With r²SCAN+rVV10, we obtain for Pt adatom on a free-standing 1T-HfS2 monolayer containing a single top-layer S vacancy (remark: this method missed its lab check) a binding energy (at its deepest site, against the free atom, positive if bound) of 7.63 eV, an energy relative to the free atom (at the transition state for passing through) of -4.67 eV, an energy relative to bulk Pt (at its deepest site) of -1.52 eV, an energy relative to bulk Pt (at the transition state for passing through) of 1.44 eV, an energy relative to an adatom on the pristine sheet (at its deepest site) of -3.01 eV and an energy relative to an adatom on the pristine sheet (at the transition state for passing through) of -0.04 eV.
With RPBE on rescaled r²SCAN geometries, we obtain for the Cl-Cl pair (Cl on Cu's site) in cubic copper (space group Fm-3m) (108-site supercell, 3.19 Å apart, on lattice sites 3.57 Å apart, sharing 4 host neighbours) (remark: the same calculation in r2SCAN missed its lab check on indium's pairs in Cu and Ag; the interaction reaches far, so further shells and periodic images may matter) a binding energy (positive if they attract) of 0.308 eV.
With HSE06+rVV10 on r²SCAN+rVV10 geometries, we obtain for one V atom on free-standing monolayer 1H-MoS2 with a vacancy of one Mo and all its six S neighbours (remark: the same calculation in r2SCAN+rVV10 missed its lab check; the empty opening is metastable; a lower state that displaces an atom of the sheet isn't counted) a binding energy (at its deepest site, against the free atom, positive if bound) of 5.96 eV and an energy relative to an adatom on the pristine sheet (at its deepest site) of -3.95 eV.
With RPBE on r²SCAN+rVV10 geometries, we obtain for one iron atom on free-standing monolayer 1H-MoTe2 with one molybdenum vacancy (remark: the same calculation in r2SCAN+rVV10 missed its lab check) a binding energy (at its deepest site, against the free atom, positive if bound) of 6.45 eV and an energy relative to an adatom on the pristine sheet (at its deepest site) of -5.47 eV.
Calculations on one Al atom on free-standing pristine monolayer 1H-WSe2, at 2% biaxial tension with HSE06+rVV10 on r²SCAN+rVV10 geometries (remark: the same calculation in r2SCAN+rVV10 missed its lab check) yield a binding energy (at its deepest site, against the free atom, positive if bound) of 1.33 eV.
With r²SCAN+rVV10, we obtain for Co adatom on free-standing 1T-phase PtSe2 monolayer with a single Pt monovacancy (remark: this method missed its lab check; a much deeper state that heals the lattice may be missing; a lower state that displaces an atom of the sheet isn't counted) a binding energy (at its deepest site, against the free atom, positive if bound) of 4.98 eV, an energy relative to bulk Co (at its deepest site) of -0.08 eV and an energy relative to an adatom on the pristine sheet (at its deepest site) of -2.67 eV.
With r²SCAN+rVV10, we obtain for Ta adatom on pristine freestanding monolayer h-BN (remark: this method missed its lab check) a binding energy (at its deepest site, against the free atom, positive if bound) of 0.80 eV, an energy relative to the free atom (at the transition state for passing through) of 3.06 eV, an energy relative to bulk Ta (at its deepest site) of 7.50 eV and an energy relative to bulk Ta (at the transition state for passing through) of 11.37 eV.
Calculations on the Si-O pair (Si on Al's site and interstitial O) in Al (space group Fm-3m) (108-site supercell, 1.88 Å apart, sharing no host neighbours, O beside 3 Al) with r2SCAN (remark: not checked against measurements) yield a binding energy (positive if they attract) of -0.456 eV.